Calculated properties

Formula & Case & Functional & Remark & Highest occupied orbital energy of the initial slab on the absolute vacuum scale [eV] & pre-reaction lowest unoccupied energy level of the slab with respect to vacuum [eV] & E$_{HOMO}$ of the reacted slab (E$_{vac}$ = 0, any gas product removed) [eV] \\
\hline
SiO$_{2}$ (amorphous, F coverage 4.1 nm⁻²) & etch step (*O)SiF3 + HF(g) + HF(g) → *OH + HF(g) + SiF4(g) (HF breaking the last Si-O back bond, with a second HF as the proton's relay; once the site has reacted with 2 HF), initial d(Si-F) = 1.56, 1.57, 1.57 Å and d(Si-O) = 1.60 Å at the reacting Si, 1.60 Å bond broken, cell area 1.45 nm² & r2SCAN+rVV10 & one edge is a state of the slab's back; one patch of a glass that a learned potential made; one site of one small amorphous model; the surface is metastable, as it has a lower form & -8.70 & -2.14 & -8.48 \\